We ran r2SCAN on Al₃ZrHf₅ (P6₃/mcm, No. 193) and found that its CIE 1976 lightness is 75, its color coordinate a* is -2, its b* value is -2 and its CIELAB chroma is 3.
We ran r2SCAN on Sc4FeCo (P4/mmm) and found that its CIE 1976 lightness is 74, its color coordinate a* is 4, its b* value is 3 and its CIELAB chroma is 5.
We ran r2SCAN on ZnAu₃Y₂ (Fmmm, No. 69) and found that its CIE 1976 lightness is 84, its color coordinate a* is -6, its b* value is 18 and its CIELAB chroma is 19.
When AgRh₂Sc₆ (Immm, No. 71) is calculated with r2SCAN, the CIE 1976 lightness is 78, the color coordinate a* is 0.00, the b* value is 6 and the CIELAB chroma is 6.